{"compound": "Ti12Al6C5N", "space_group": "P-31m, trigonal", "method": "rMS-RPBEl", "volume [A^3/atom]": 13.9}
{"compound": "Al5Ga3As6Sb2", "space_group": "Cm", "method": "r²SCAN", "volume [A^3/atom]": 24.4}
{"compound": "MgRuO4", "space_group": "P21/c, monoclinic", "method": "SevenNet-l3i5 (machine-learned potential)", "volume [A^3/atom]": 11.0}
{"compound": "TaWSiC3", "space_group": "Cm, monoclinic", "method": "BEEF-vdW", "volume [A^3/atom]": 12.5}
{"compound": "Ca3InO", "space_group": "Pm-3m, cubic", "method": "r²SCAN", "volume [A^3/atom]": 23.1}
{"compound": "Eu2ZnIn3", "space_group": "Cm, monoclinic", "method": "PET-OMat-S (machine-learned potential)", "volume [A^3/atom]": 27.2}
{"compound": "Li2BaCaP2", "space_group": "P-3m1, trigonal", "method": "PET-MAD-S 1.6+D3(BJ) (machine-learned potential)", "volume [A^3/atom]": 21.5}
{"compound": "Cu2CdGeSSe3", "space_group": "Cm", "method": "PBEsol", "volume [A^3/atom]": 21.8}